Computed values

We ran r2SCAN+rVV10 on bixbyite-type Y2O3(110) covered by V(110) and found that its spacing is 1.65 Å.